Computed values

tetragonal CdHg4Mg8S16Zn3 (space group I-4m2), (001) surface | DFT (r2SCAN) | γ_surf 0.68 J m-2
perovskite ErO3V | r²SCAN+U | mass density 8.05 g cm⁻³